Computed values

formula; system; theory; remark; result
a-SiC:H with 42 at.% H (modeled as Si₄₀C₄₄H₆₀); reaction Si-H + HBr → Si-Br + H2 of one molecule with one Si-H bond, a single 1.49 Å bond taken as typical, Si under attack has 2 Si–H and 2 Si–C bonds, leaving H is bonded to 1 Si; r²SCAN+rVV10; the glass is a bond-switching model; "ZPE correction to the energy of the unreacted molecule next to the bond (relative to the free gas and bare glass) 0.04 eV; ZPE correction to the TS energy (relative to the gas-phase molecule and the empty glass) 0.01 eV; vibrational zero-point term in the reaction energy (starting from the free molecule and the gas-free glass, ending with the by-product as free gas) -0.09 eV"
densified glassy SiO₂; reaction Si-O + NH3 → Si-NH2 + H-O of one molecule with one Si-O bond, representative scissile bond of 1.61 Å, attacked Si center 4-fold coordinated by O, departing O 2-fold by Si with a bond angle of 148°; r²SCAN+rVV10; the glass is a bond-switching model; ZPE correction to the energy of the unreacted molecule next to the bond (relative to the free gas and bare glass) 0.07 eV